Simulation summary

[HSE06] Mn2Al2Ge (P-3m1) (remark: doubtful): elastic stiffness coefficient c44 = 33.89 GPa, Poisson's ratio νH in the Hill approximation = 0.272, longitudinal wave velocity of the polycrystalline aggregate = 4.187 km s⁻¹, polycrystalline shear wave velocity = 2.343 km s⁻¹, θD from elastic constants = 300.6 K
[PET-MAD-S 1.6 (machine-learned potential)] Mg3ZnS4 (No. 166): cell volume per atom = 17.3 Å³ per atom